Calculated properties

rhombohedral silver indium diselenide (R-3m, No. 166) by hybrid DFT (HSE06) => theoretical maximum bandgap in the neighbourhood of the Fermi energy 0.200 eV, theoretical HOMO-LUMO energy gap ΔE_HL 0.200 eV [measured: AgInSe2 (I-42d): band gap = 1.23 eV (approximate)]
triclinic MgGe₂I₆ (P-1, No. 2), neutral vacant magnesium site (Va_Mg), simulation box of 36 atoms by hybrid DFT (HSE06) => theoretical maximum bandgap in the neighbourhood of the Fermi energy 2.714 eV
orthorhombic B₄P₃Sb (Amm2, No. 38) by B3LYP => theoretical maximum bandgap in the neighbourhood of the Fermi energy 1.769 eV, theoretical HOMO-LUMO energy gap ΔE_HL 1.769 eV
Sc7NiCl12 (R-3), neutral Sc vacancy (next to 5 Cl and 1 Ni), 40-atom cell by r2SCANh (remark: doubtful) => theoretical maximum bandgap in the neighbourhood of the Fermi energy 0.369 eV, theoretical HOMO-LUMO energy gap ΔE_HL 0.241 eV